When Fe6BGe2 in P-62m is calculated with PBEsol+SOC, the net moment is 1.4 μB per atom. We ran r2SCAN meta-GGA on Cs2Na2NiPdSe4 in Pmm2 and found that its density is 4.581 g/cm³, its mean distance to the nearest neighbour is 2.768 Å, its lattice constant a is 3.697 Å, its lattice constant b is 7.877 Å, its lattice constant c is 9.867 Å and its mean distance from the Na site to its first shell of neighbours is 3.408 Å. We ran HSE12 on GaSiO3 in P-31m (+0.75% shear, axes [1-100] and [0001]) and found that its computed band gap is 5.9 eV. We ran rev-vdW-DF2 on Li6Ba4TaNbN8 in C2 (remark: doubtful: it includes the strain energy of another functional's geometry) and found that its energy of formation is -1.0 eV per atom.